Simulation summary

Task: estimate the r²SCAN result for monoclinic SnRaCl5F (space group Cm).
Answer: ρ 4.127 g/cm^3, average nearest-neighbor distance ⟨d_NN⟩ 2.353 angstrom, a-axis lattice constant 7.160 angstrom, b-axis length 10.07 angstrom, lattice parameter c 6.119 angstrom and β (conventional cell) 99.52 deg

Q: What does HSE06 give for cubic Ni3Li (space group Pm-3m)?
A: The V/N is 10.9 Å³ per atom.

Q: What does r²SCAN give for NbIrZn (space group Cmcm)?
A: The V/N is 15.7 Å³ per atom.

Task: estimate the PBEsol result for BaCaCdSe3 (space group Cmcm).
Answer: V/N 27.7 Å³ per atom

Task: estimate the HSE06 result for NaBa2AgBr6 (space group R3).
Answer: calculated band-gap energy 4.38 eV

Q: What does r²SCAN give for cubic TiZrRa2O6 (space group Fm-3m)?
A: The ρ is 8.023 g/cm^3, the average nearest-neighbor distance ⟨d_NN⟩ is 2.207 angstrom, the a-axis lattice constant is 8.286 angstrom, the Ti–neighbour distance averaged over the 6 closest atoms is 2.011 angstrom and the Zr–neighbour distance averaged over the 6 closest atoms is 2.132 angstrom.

Task: estimate the PBEsol result for cubic BiAg3Se4 (space group P-43m).
Answer: Hill-averaged Poisson ratio 0.425, v_L (polycrystal) 3.203 km s⁻¹, aggregate shear-wave velocity V_S 1.155 km s⁻¹ and Debye temperature (elastic) 129.7 K

Q: What does r2SCAN0 give for hexagonal Ag2Sr2PAs (space group P-6m2) (P = 2 GPa)?
A: The calculated direct gap E_g,dir is 1.705 eV.

Task: estimate the PBEsol result for monoclinic CdPbMgO2ICl (space group Cm) (remark: without LO-TO splitting).
Answer: ω_max(Γ) 523 cm-1

Q: What does r²SCAN give for orthorhombic Mg3Te2Se (space group Immm)?
A: The V/N is 24.4 Å³ per atom.

Q: What does PBEsol give for monoclinic TlKRb2I4 (space group P2/m) ([100] axis strained uniaxially by +2.4%)?
A: The strain energy per atom is 0.815 meV atom⁻¹ and the σ_uniaxial (tensile > 0) is 0.248 GPa.

Task: estimate the HSE06 result for trigonal Ti2Ta4C3 (space group P31m).
Answer: V/N 13.5 Å³ per atom

Q: What does MACE-MPA-0 (machine-learned potential) give for B19 IrMo (space group Pmma) ([001] axis strained uniaxially by -1%)?
A: The min. optical phonon freq. at Γ (imag. as negative) is 104.5 cm-1.

Q: What does PBEsol give for monoclinic Sn4PbMgSe6 (space group P2/m) (under +2.4% shear between [001] and [010]) (remark: without LO-TO splitting)?
A: The ω_max(Γ) is 201 cm-1.

Task: estimate the HSE06 result for Fe2Co3Ge (space group P-3m1) (-3% uniaxial strain along [0001]).
Answer: net spin moment 1.83 μB/atom

Task: estimate the PBEsol result for Mn2GaGe (space group Fm-3m).
Answer: incompressibility 182 GPa

Task: estimate the r²SCAN result for AgCu2SiS4 (space group I-42m).
Answer: ΔH_f -0.50 eV per atom

Task: estimate the PBEsol result for o-MAX AlMo2TiC2.
Answer: room-temperature resistivity 44.3 micro-ohm cm

Q: What does GFN1-xTB (tight binding) give for trigonal Al2GaBAs4 (space group P3m1)?
A: The min. optical phonon freq. at Γ (imag. as negative) is 32.48 cm-1.

Task: estimate the Stillinger-Weber (force field) result for Hg2Zn3Se4Te (space group R3m).
Answer: Hill shear modulus 25.19 GPa, isotropic Young's modulus in the Voigt–Reuss–Hill (VRH) scheme 66.77 GPa, single-crystal elastic constant C11 106.5 GPa, single-crystal elastic constant C12 49.94 GPa, single-crystal elastic constant C13 41.53 GPa and single-crystal elastic constant C33 95.97 GPa

Q: What does HSE06 give for BaAu2P4 (space group I4/mmm)?
A: The calculated band-gap energy is 0.00 eV.

Q: What does MACE-MPA-0 (machine-learned potential) give for trigonal Al2Ti6O (space group P-3m1) (in the unit cell of Ti6In2O) (remark: without LO-TO splitting)?
A: The ω_max(Γ) is 426 cm-1.

Task: estimate the r²SCAN result for rhombohedral Pb2AgLiI6 (space group R3) (remark: without LO-TO splitting).
Answer: ω_max(Γ) 164 cm-1

Q: What does r2SCAN+rVV10 give for VWSe2Te2 (space group P3m1)?
A: The near-Fermi-level density of states (DOS, window half-width ≈ 0.2 eV) is 0.147 states/eV per atom, the degree of spin polarisation around E_F is 23.64 % and the maximum local spin moment is 1.121 Bohr magnetons.